As measured, Nb2O5 (orthorhombic, Pbam) has a band gap of 3.5 eV. AM05 predicts that Nb2O5 [Pmmn] has a theoretical Eg^dir of 2.786 eV.
Experimentally, CdS (zincblende, F-43m) at ambient pressure has a band gap of 2.4 eV (300 K, direct). GGA-PBE gives zinc-blende CdS [F-43m, #216] (P = 4 GPa) a theoretical Eg^dir of 1.175 eV.